Formula  Space group  Functional  Volume [Å3/atom]
K2ClBr  R-3m  LDA  30.2
HfInSe₂  R3̄m, #166  r2SCAN  27.7